initially bare InP(110), after adsorbing 4.1 HBr per nm², 1.47 nm² cell | rev-vdW-DF2//r2SCAN+rVV10 (remark: r2SCAN+rVV10 missed its lab check on level shifts) | shift of the vacuum level from the unmodified surface (against the potential deep in the slab) 1.06 eV
thermal atomic layer deposition of Ir by sequential exposure of Ir(111) to (η⁵-C₅H₄Et)Ir(η⁴-1,3-C₆H₈) and NH3, doses: 10 Pa for 2 s then 100 Pa for 10 s, with 5 s purges, chd: 1,3-cyclohexadiene | a mean-field microkinetic model on r2SCAN+rVV10//rev-vdW-DF2 (worse than guessing on published processes) (remark: this model missed its lab check; the model has no sink for the precursor's carbon, so any that stays limits growth) | lowest temperature of the ALD window (scanned from 50 to 400 °C) 400 °C
zinc-blende Si0.5Ge0.5 (space group F-43m), B on the Ge site, an ordered alloy, in its lowest form at each charge | HSE06 hybrid DFT (remark: not checked against measurements) | change in formation energy at a hydrostatic volume change of -1.5% (charge -1, Fermi level at the valence band top) -183 meV | change in formation energy at a hydrostatic volume change of +1.5% (charge -1, Fermi level at the valence band top) 174 meV | change in formation energy at -2% biaxial strain in the (001) plane (charge -1, Fermi level at the valence band top) -416 meV | change in formation energy at +2% biaxial strain in the (001) plane (charge -1, Fermi level at the valence band top) 124 meV | change in formation energy at -1% strain under uniaxial stress along [110] (charge -1, Fermi level at the valence band top) -146 meV | change in formation energy at +1% strain under uniaxial stress along [110] (charge -1, Fermi level at the valence band top) 32 meV
amorphous InGaZnO_x (In/Ga/Zn molar ratio 2/3/1), O atom (neighbours Zn at 2.00 Å (which has 4 O), In at 2.19 Å (6 O), In at 2.23 Å (4 O), In at 2.25 Å (6 O); 3.45 Å from the defect) at an O vacancy (charge +1; the missing O was bonded to 1 In, 1 Ga and 1 Zn; nearest metals In at 1.9 Å, Zn at 2.3 Å, Ga at 2.6 Å, In at 3.0 Å and In at 3.2 Å) | LAK on r2SCAN geometries (remark: not checked against measurements; a learned potential made the glass; this form is never the stable one in HSE06) | isotropic ¹⁷O hyperfine coupling -54.6 MHz | principal ¹⁷O hyperfine value (smallest in size) -46.8 MHz | principal ¹⁷O hyperfine value (middle in size) -46.9 MHz | principal ¹⁷O hyperfine value (largest in size) -70.3 MHz
wurtzite ZnO (space group P63mc), Li on Zn's site next to a vacancy of Zn, charge -2, spin 1/2, about C1 symmetry, nucleus: Zn with 4 O at 1.93 to 1.99 Å, 3.48 Å from the atom with the most spin | HSE06 hybrid DFT (remark: the isotropic part lacks core polarization) | isotropic ⁶⁷Zn hyperfine coupling a -1.38 MHz | axial ⁶⁷Zn hyperfine coupling b (A∥ = a + 2b) 0.09 MHz
a-InGaZnO (In:Ga:Zn = 3:2:1) with one O atom replaced by N, at an O site originally bonded to In at 2.08 Å, In at 2.13 Å, In at 2.27 Å | r2SCAN meta-GGA (remark: a learned potential made the glass; not checked against measurements, and a related check on crystals missed; the RPA puts such levels lower in energy; one site in one model) | transition level below conduction band (+1/-1) 0.66 eV
hexagonal MoTe2, B on the Te site | DD-RSH-CAM | distance from the B atom to its nearest neighbour, Mo (charge 0) 2.10 Å | displacement of the B atom from the lattice site (charge 0) 1.15 Å
electron-impact fragmentation of IrO4 gas into the cation IrO3⁺ and the atomic anion O⁻ | PBE0-D3(BJ)//ωB97X-D3(BJ) (remark: not checked against measurements) | thermochemical threshold energy at 0 K 11.66 eV
the gas-phase ion-pair formation e⁻ + BHF → BH⁺ + F⁻ + e⁻ | CCSD(T)//ωB97X-D3(BJ) (remark: not checked against measurements) | thermochemical threshold energy at 0 K 12.64 eV
V_O + H near the interface of a-SiO2 on a-InGaZnO4, 2.2 Å into the amorphous InGaZnO4 from interface 2 | HISS (remark: one site in one model; shallow levels aren't counted; the passivant doesn't stay bonded at the defect; includes a wider rearrangement of the stack) | stable charge across the gap of amorphous InGaZnO4 3 e
cyclo[CCH2CHCHCHCH2CH2CH] adsorbed on Si-terminated IrSi(011) (axes b < a < c) | RPBE//rev-vdW-DF2 (remark: the same calculation in rev-vdW-DF2 missed its lab check) | formation energy (against CH4(g) and H2(g)) 10.08 eV
3C-SiC (space group F-43m), Re on the C site | DD-RSH-CAM (remark: spin-orbit coupling matters here, and is left out; less sure for a partly filled d or f shell) | transition level above valence band (+3/+2) 0.35 eV | transition level below conduction band (+3/+2) 2.09 eV | transition level above valence band (+2/+1) 0.85 eV | transition level below conduction band (+2/+1) 1.59 eV | transition level above valence band (+1/0) 1.93 eV | transition level below conduction band (+1/0) 0.51 eV
Mo (space group Im-3m), freestanding 2.28 nm thick membrane with (111) surface orientation, made, 25 atomic layers | RPBE on rescaled r2SCAN geometries (remark: not checked against measurements) | excess energy over the bulk crystal (0 K) 0.245 eV/atom | excess energy per nominal surface area (0 K) 2.81 J/m²
CO adsorbed on hydroxylated rutile SnO2(110), with 4.7 terminal OH and 4.7 bridging OH per nm², coverage 0.78 per nm², intact | r2SCAN+rVV10 | deformation energy of the surface 0.03 eV | deformation energy of the adsorbate 0.00 eV | interaction energy of the deformed adsorbate and surface -0.24 eV | nonlocal dispersion term of the adsorption energy -0.11 eV | zero-point energy change on adsorption 0.03 eV | highest harmonic wavenumber of the adsorbate 2203 cm-1
aqueous cleavage of the Sn-O bond of Sn(OH)3-OIn(OH)2(H2O) (a cluster model of an oxide of In, Ga, Zn or Sn, such as IGZO or ITO) by HCl, 3 further explicit waters, etchant at 1 mol/L, its parts already together, a path on which the metal first binds the new group | ωB97M-V/C-PCM//B3LYP-D4 (remark: this method missed its lab check; the metal has fewer neighbors than in many solids, so may react far more easily than its film; the metal may hold too few waters; ωB97M-V's barriers on metals are below measured ones; forms with a further bridge, which can be much lower, were left out) | Gibbs energy barrier at 25 °C (largest rise from the reactants or any minimum reached first) 75.3 kJ/mol | log10 of the Eyring rate per bond in s⁻¹ (25 °C, 1 mol/L of preassociated etchant) -0.4
gaseous C2N2, name: cyanogen | binary-encounter-Bethe (BEB) theory on Hartree-Fock orbitals with an ωB97M-V threshold | peak total electron-impact ionization cross section 5.49 Å²
α-Ga2O3 (space group R-3c), B on Ga's site, neutral, B relaxed off the site, 1e20 defects/cm³, averaged over directions | HSE06 (partly with r2SCAN force constants) + T-matrix and Boltzmann transport (remark: the same calculation in r2SCAN missed its lab check; the change in the bonds probably reaches beyond the atoms calculated) | lattice thermal conductivity at 300 K (free paths limited by boundaries to 20 nm) 5.00 W/(m K) | lattice thermal conductivity at 300 K (free paths limited by boundaries to 100 nm) 7.27 W/(m K) | lattice thermal conductivity at 300 K (free paths limited by boundaries to 1000 nm) 10.4 W/(m K)
ZrO2, tetragonal, S.G. P42/nmc, 18.8% of cation sites occupied by Ge, stress-free, one quasi-random Zr26Ge6O64 cell | HSE06 on r2SCAN+rVV10 geometries (remark: the same calculation in r2SCAN+rVV10 missed its lab check; the monoclinic phase is strongly distorted) | energy relative to the monoclinic phase 5.6 meV per formula unit
the Σ73 (830)[001] symmetric tilt grain boundary in fcc Rh | PBEsol + Landauer transport (remark: the same calculation in r2SCAN missed its lab check) | specific resistance 0.510 fΩ m² | mean electron reflection probability 54.5 % | Landauer conductance per area 1.067 ×10¹⁵ S/m²
beta-Si3N4, As on the N site, on the N site with 3 Si neighbours at a mean 1.73 Å, net spin 0 μB at charge +2 and 1 μB at charge +1 | HSE06 hybrid DFT (remark: one charge is never the lowest (negative U); such energies were too low in their lab check) | vertical emission energy if radiative (electron capture at charge +2) 2.25 eV | vertical photoionization energy (electron release from charge +1) 5.33 eV | vertical emission energy if radiative (hole capture at charge +1) 0.44 eV | vertical photoionization energy (hole release from charge +2) 3.52 eV
WO2F adsorbed on Si-terminated tetragonal WSi2(112) | RPBE//rev-vdW-DF2 (remark: the same calculation in rev-vdW-DF2 missed its lab check) | adsorption energy (negative if bound) -3.50 eV | formation energy (against W(s), HF(g), H2O(g) and H2(g)) -2.17 eV
amorphous InGaZnO_x (In/Ga/Zn molar ratio 5/1/6), In atom (neighbours O at 2.07, 2.07, 2.09 and 2.13 Å; H at 2.28 Å; nearest metal Zn at 3.22 Å; 2.28 Å from the defect) at interstitial H (charge 0; as H on metal; nearest metals Zn at 1.7 Å, In at 2.3 Å, In at 2.5 Å, In at 3.1 Å and Zn at 3.2 Å) | LAK on r2SCAN geometries (remark: a learned potential made the glass; the structure isn't a minimum in HSE06; this form is never the stable one in HSE06) | net s spin on the atom (in its PAW sphere) -0.006 electrons | net p spin on the atom (in its PAW sphere) -0.003 electrons | net d spin on the atom (in its PAW sphere) 0.007 electrons
individual Pd atom on a free-standing 1H-TaS2 monolayer in which O occupies one S site of the upper S plane, where it lands from above | rev-vdW-DF2 | Bader charge of Pd 0.24 e | Hirshfeld moment of Pd 0.00 μB | net spin moment 0 μB | shortest Pd-S distance 2.32 Å | shortest Pd-Ta distance 2.83 Å
anatase TiO2 with 4 interstitial H and 1 Ti vacancy in 8 formula units, lowest arrangement found, stress-free, space group P1 | HSE06 on r2SCAN+rVV10 geometries (remark: not checked against measurements) | calculated band gap 3.7 eV
HfZrO4 (space group Pc), Cu on Hf's site, polar orthorhombic phase, Hf and Zr in alternate (001) planes, charge +1, spin 2, about C1 symmetry, nucleus: O with 2 Zr at 2.11 to 2.23 Å, 1 Hf at 2.21 Å and 1 Cu at 2.22 Å, 2.22 Å from the atom with the most spin | HSE06 hybrid DFT (remark: this charge is never the stable one; a lower, rearranged state exists) | principal ¹⁷O hyperfine value (smallest in size) -2.48 MHz | principal ¹⁷O hyperfine value (middle in size) -2.86 MHz | principal ¹⁷O hyperfine value (largest in size) -13.6 MHz | core-polarization part of the isotropic ¹⁷O hyperfine coupling 3.15 MHz
InGaZnO4 (space group P2/m), Si on Ga's site next to interstitial O, Ga and Zn ordered in rows, charge +1, C1 but nearly Cs symmetry, local vibrational mode: the 3rd highest of 4 | r2SCAN meta-GGA (remark: its lab check passed, but had no case like this) | isotope shift of the harmonic wavenumber (³⁰Si in place of ²⁸Si at the defect's Si) -10.0 cm-1
gaseous IrOBr⁺, doublet, cation of: bromooxoiridium | ωB97X-D3(BJ) | Hirshfeld charge on the Ir atom 0.73 e | Hirshfeld charge on the O atom 0.01 e | Hirshfeld charge on the Br atom 0.26 e | Hirshfeld spin population on the Ir atom 0.78 | Hirshfeld spin population on the O atom 0.34 | Hirshfeld spin population on the Br atom -0.12
amorphous In-Ga-Zn oxide (In:Ga:Zn = 5:1:3), O atom (bonded to 3 In and 1 Ga at 1.85 to 2.41 Å), defect-free, quenched sample 4 | HSE06 on r2SCAN geometries (remark: such values missed their lab check; a learned potential made the glass) | quadrupole coupling C_Q of ¹⁷O -2.80 MHz
lone Fe atom on a free-standing graphene membrane with a divacancy, 4 of its perimeter carbon atoms being replaced by O | HSE06+rVV10 on r2SCAN+rVV10 geometries (remark: the same calculation in r2SCAN+rVV10 missed its lab check; a lower state that displaces an atom of the sheet isn't counted) | binding energy (at its deepest site, against the free atom, positive if bound) 1.34 eV | energy relative to an adatom on the pristine sheet (at its deepest site) -1.20 eV
α-cristobalite SiO2(101) terminated by 4.9 non-geminal single silanol groups per nm², reaction O-Mo(NtBu)2(NMe2)* + O → O-Mo(NtBu)2(NMeCH2)* + OH (hydrogen abstraction by a radical; following O-H* + Mo(NtBu)2(NMe2)2 → O-Mo(NtBu)2(NMe2)* + HNMe2; the grafted Mo is bonded to one O of the surface), 1.63 nm² cell | r2SCAN+rVV10 (remark: not checked against measurements) | reaction energy (from the separated reactants to the separated products) -0.76 eV | reaction energy (from the separated reactants to the separated products, at the best site found) -0.86 eV
gas-phase EI fragmentation NHBr2 + e⁻ → [NBr2]⁺ + H + 2e⁻ | ωB97M-V//ωB97X-D3(BJ) (remark: not checked against measurements) | thermochemical threshold energy at 0 K 13.12 eV
gas-phase reaction AlH2(CH3CH(CH3)O) → AlH3 + CH3C(CH3)O | r2SCAN+rVV10//PBE0-D3(BJ) (remark: the same calculation in ωB97M-V missed its lab check on main-group barriers; the saddle lies below the separated products) | activation enthalpy at 298 K (one step) 111.8 kJ/mol